[MS2] ZrNi2Cu (I4/mmm), on the lattice of ZrPd2Cu: net moment = 0.00 μB per atom
[DFT-PBEsol] MgCo6GaC2 (#225), +1.5% strain applied along the [111] axis: net moment = 0.09 μB per atom
[DFT (r2SCAN)] Rh4Fe (#166), external pressure of 12 GPa: net moment = 0.65 μB per atom
[r²SCAN+SOC] LiSr2RuO6 (#87): net moment = 0.10 μB per atom
[hybrid DFT (HSE06)] CaNi4O8 (R-3m): net moment = 0.15 μB per atom
[revTPSS] CoNi3Cu4 (P4mm): net moment = 0.41 μB per atom
[DFT-PBEsol] CoFe (#67), applied [010]–[100] shear of +3.38%: net moment = 2.09 μB per atom [experiment: unstrained CoFe (phase not stated): saturation moment per atom 2.4 μB (293 K)]
[DFT-PBEsol] Ca5CrSe6 (C2/m): net moment = 0.33 μB per atom
[MS1] FePdSe4 (#12), UUD spin structure: net moment = 0.06 μB per atom
[BEEF-vdW] Gd3InO (#221): net moment = 4.26 μB per atom
[r²SCAN+rVV10] CoAu5 (#123): net moment = 0.34 μB per atom
[hybrid DFT (HSE06)] W2MoVTe8 (#156), (0001)-plane biaxial strain: -1.5%: net moment = 0.08 μB per atom
[DFT (r2SCAN)] Co4Pt4Ni (#139): net moment = 1.11 μB per atom
[optPBE-vdW] CeNi2In (#225), in the unit cell of CeAu2In: net moment = 0.00 μB per atom
[BEEF-vdW] Fe4Co3Pt (#139): net moment = 2.05 μB per atom
[r²SCAN-L] Ru2RhNi2Co5 (R-3m): net moment = 1.54 μB per atom